Simulation summary

the reaction H2* → 2 H* on Ru(0001) precovered with 1.9 dmbd per nm², 1.59 nm² cell, dmbd: 2,3-dimethylbutadiene by RPBE//rev-vdW-DF2 (remark: the clean surface's cell may differ in width) => energy of the transition state less that on the clean surface, both relative to the gas 0.11 eV
reaction Mo(PhEt)2* → Mo(cyclo[C(CHCH3)CHCHCHCHCH])(PhEt)* + H* on Mo(110) precovered with 0.6 PhEt per nm², 1.75 nm² cell, PhEt: ethylbenzene by RPBE//rev-vdW-DF2 => energy of the transition state less that on the clean surface, both relative to the gas 0.25 eV